{"formula": "adsorbate-free Rh (111) facet", "case": "Cl atom (bonded to Si, and to Rh of the surface; one of 2 alike) of intact adsorbed SiMe2Cl2, at a coverage of 1.01/nm²", "xc": "PBEsol ΔSCF on r2SCAN+rVV10 geometries", "remark": "its lab check passed, but had no case like this; at best metastable, as a reacted form is lower", "E_B(Cl 2p3/2) (E_F = 0, calibrated to one experimental line) [eV]": 199.98}
{"formula": "adsorbate-free Ir (111) facet", "case": "Cl atom (bonded to W, and to Ir of the surface; one of 4 alike) of intact adsorbed WCl6, at a coverage of 0.98/nm²", "xc": "RPBE ΔSCF on r2SCAN+rVV10 geometries", "remark": "its lab check passed, but had no case like this; at best metastable, as a reacted form is lower", "E_B(Cl 2p3/2) (E_F = 0, calibrated to one experimental line) [eV]": 198.24}
{"formula": "amorphous HfO₂ with 6.7 OH groups/nm²", "case": "Cl atom (bonded to W; accepting an H bond from O; one of 5 alike) of intact adsorbed WCl6, at a coverage of 0.84/nm²", "xc": "HSE06 ΔSCF on r2SCAN+rVV10 geometries", "remark": "its lab check passed, but had no case like this; one small patch, and a learned potential made the glass; at best metastable, as a reacted form is lower; a bond of the surface opens", "Cl 2p3/2 BE (vs. E_vac of the adsorbate-free surface, one-point calibration to experiment) [eV]": 202.70}
{"formula": "hydroxylated (1̄11) surface of monoclinic ZrO₂ with 4.5 bridging OH groups per nm²", "case": "Cl atom (bonded to Si) of intact adsorbed SiHCl3, at a coverage of 0.75/nm²", "xc": "HSE06 ΔSCF on r2SCAN+rVV10 geometries", "remark": "its lab check passed, but had no case like this; at best metastable, as a reacted form is lower; a bond of the surface opens", "Cl 2p3/2 BE (vs. E_vac of the adsorbate-free surface, one-point calibration to experiment) [eV]": 203.14}
{"formula": "pristine Cu₂O(111)", "case": "Cl atom (in Cl2HSi; bonded to Si, and to Cu of the surface) of reacted SiHCl3 (split into Cl2HSi (on Cu and O) and Cl (on Cu)), at a coverage of 0.81/nm²", "xc": "PBEsol ΔSCF on r2SCAN+rVV10 geometries", "remark": "its lab check passed, but had no case like this; another termination may be more stable; the surface is metastable, as it has a lower form; includes a rearrangement of the slab; other products may be lower", "Cl 2p3/2 BE (vs. E_vac of the adsorbate-free surface, one-point calibration to experiment) [eV]": 205.63}
{"formula": "adsorbate-free Pt (111) facet", "case": "Cl atom (in Cl3MoO; bonded to Mo, and to Pt of the surface; one of 2 alike) of the adsorbed product of the step MoOCl4 → MoOCl3* + Cl*, at a coverage of 0.94/nm²", "xc": "r2SCAN ΔSCF on r2SCAN+rVV10 geometries", "remark": "its lab check passed, but had no case like this; the program warned about the relaxation's electronic state; the product may have lower forms", "E_B(Cl 2p3/2) (E_F = 0, calibrated to one experimental line) [eV]": 198.06}
{"formula": "bare α-Al2O3(0001)", "case": "Cl atom (bonded to Ga, and to Al of the surface; one of 3 alike) of intact adsorbed GaCl3, coverage 0.73 per nm²", "xc": "HSE06 ΔSCF on r2SCAN+rVV10 geometries", "remark": "its lab check passed, but had no case like this", "Cl 2p3/2 BE (vs. E_vac of the adsorbate-free surface, one-point calibration to experiment) [eV]": 205.01}
{"formula": "fluorine-terminated (101) surface of α-cristobalite SiO₂ with 4.9 F atoms/nm²", "case": "Cl atom (bonded to Ta; Cl-Ta 2.32 Å; one of 4 alike) of intact adsorbed TaCl5, at a coverage of 0.61/nm²", "xc": "HSE06 ΔSCF on r2SCAN+rVV10 geometries", "remark": "its lab check passed, but had no case like this", "Cl 2p3/2 BE (vs. E_vac of the adsorbate-free surface, one-point calibration to experiment) [eV]": 205.09}
{"formula": "bare bixbyite In2O3(111)", "case": "Cl atom (in Cl3Zr; bonded to Zr, and to In of the surface; one of 2 alike) of reacted ZrCl4 (split into Cl3Zr (on In and O) and Cl (on In)), coverage 0.56 per nm²", "xc": "r2SCAN ΔSCF on r2SCAN+rVV10 geometries", "remark": "its lab check passed, but had no case like this; other products may be lower", "Cl 2p3/2 BE (vs. E_vac of the adsorbate-free surface, one-point calibration to experiment) [eV]": 203.79}
{"formula": "bare anatase TiO2(101)", "case": "Cl atom (bonded to Ti, and to Ti of the surface; one of 3 alike) of intact adsorbed TiCl4, coverage 0.86 per nm²", "xc": "r2SCAN ΔSCF on r2SCAN+rVV10 geometries", "remark": "its lab check passed, but had no case like this", "Cl 2p3/2 BE (vs. E_vac of the adsorbate-free surface, one-point calibration to experiment) [eV]": 203.68}
{"formula": "bare Ge(100) p(2×2) surface with tilted dimers", "case": "Cl atom (bonded to Ta; Cl-Ta 2.26 Å) of intact adsorbed TaCl5, at a coverage of 0.78/nm²", "xc": "PBEsol ΔSCF on r2SCAN+rVV10 geometries", "remark": "its lab check passed, but had no case like this; less sure, as electrons probably drifted into a level that the hole pulls down", "Cl 2p3/2 BE (vs. E_vac of the adsorbate-free surface, one-point calibration to experiment) [eV]": 204.24}
{"formula": "clean (0001) surface of hexagonal La₂O₃", "case": "Cl atom (bonded to Si, and to La of the surface) of intact adsorbed SiMe3Cl, at a coverage of 0.83/nm²", "xc": "PBEsol ΔSCF on r2SCAN+rVV10 geometries", "remark": "its lab check passed, but had no case like this; at best metastable, as a reacted form is lower; a little less sure, as it converged slowly", "Cl 2p3/2 BE (vs. E_vac of the adsorbate-free surface, one-point calibration to experiment) [eV]": 204.71}
{"formula": "bare Co(0001)", "case": "Cl atom (bonded to 3 Co of the surface) of the adsorbed product of the step MoO2Cl2 → MoO2Cl* + Cl*, coverage 1.19 per nm²", "xc": "PBEsol ΔSCF on r2SCAN+rVV10 geometries", "remark": "its lab check passed, but had no case like this; the product may have lower forms", "E_B(Cl 2p3/2) (E_F = 0, calibrated to one experimental line) [eV]": 198.70}
{"formula": "bare Si(100) p(2×2) surface with tilted dimers", "case": "Cl atom (bonded to Si of the surface; one of 2 alike) of reacted WCl5 (split into Cl3W (on Si) and 2 × Cl (on Si)), at a coverage of 0.85/nm²", "xc": "PBEsol ΔSCF on r2SCAN+rVV10 geometries", "remark": "its lab check passed, but had no case like this; other products may be lower", "Cl 2p3/2 BE (vs. E_vac of the adsorbate-free surface, one-point calibration to experiment) [eV]": 203.98}